r²SCAN ΔSCF run on zinc-blende gallium monoarsenide, Ga-on-As antisite defect neighboring an As-on-Ga antisite defect, charge 0, atom: As with 4 Ga at 2.44 to 2.49 Å, 3.9 Å from the defect (remark: such values missed their lab check; one k-point can split like atoms by about 0.3 eV) finished: As 3d core-level shift relative to the perfect crystal = -0.18 eV, initial-state component of the arsenic 3d XPS chemical shift, referenced to the defect-free host = -0.16 eV, final-state term of the As 3d CLS (referenced to the defect-free bulk) = -0.02 eV
PBEsol ΔSCF on r²SCAN geometries run on CuAu-type InGaAs2, Re on the Ga site, In and Ga in alternate (001) planes (the real alloy is mostly random), charge 0, atom: As with 1 Re at 2.40 Å, 1 Ga at 2.51 Å and 2 In at 2.65 Å, 2.4 Å from the defect (remark: such values missed their lab check; one k-point can split like atoms by about 0.3 eV) finished: As 3d core-level shift relative to the perfect crystal = -0.07 eV
PBEsol ΔSCF on r²SCAN geometries run on cubic aluminium arsenide, Al vacancy neighboring Si on the Al site, charge -2, atom: As with 3 Al at 2.40 to 2.41 Å, 2.2 Å from the defect (remark: such values missed their lab check; one k-point can split like atoms by about 0.3 eV) finished: As 3d core-level shift relative to the perfect crystal = -1.37 eV
PBEsol ΔSCF on r²SCAN geometries run on zinc-blende boron monoarsenide, Si on the B site neighboring C on the As site, charge 0, atom: As with 3 B at 2.05 to 2.08 Å and 1 Si at 2.33 Å, 2.3 Å from the defect (remark: such values missed their lab check; one k-point can split like atoms by about 0.3 eV) finished: As 3d core-level shift relative to the perfect crystal = 0.13 eV
HSE06 ΔSCF on r²SCAN geometries run on sphalerite-type cadmium(II) telluride, As on the Te site neighboring As on the Te site, charge +2, atom: As with 1 As at 2.45 Å and 3 Cd at 2.58 to 2.68 Å, part of the defect (remark: such values missed their lab check) finished: As 3d XPS chemical shift vs. As on the Te site (q = -1) = 1.62 eV
HSE06 ΔSCF on r²SCAN geometries run on 4H-carborundum (space group P63mc), F at an interstitial site neighboring As on the Si site, 4H polytype, charge 0, on the Si site with 4 C at 1.88 to 1.89 Å, atom: As with 4 C at 1.93 to 1.95 Å, part of the defect (remark: such values missed their lab check) finished: As 3d XPS chemical shift vs. As on the Si site (q = +1) = -0.42 eV